Calculated properties

When the C_O–Mg_Hf pair in m-HfO2 (charge +1, spin 1/2, on the O site with 3 Hf at a mean 2.08 Å, about C1 symmetry, nucleus: O with 1 C at 1.43 Å, 2 Hf at 2.19 to 2.21 Å and 1 Mg at 2.46 Å, 1.43 Å from the atom with the most spin) is calculated with r2SCAN on HSE06 geometries, the electric quadrupole interaction constant eQV_zz/h of O-17 is -7.23 MHz and the net spin within the atom's Voronoi cell is 0.096 electrons.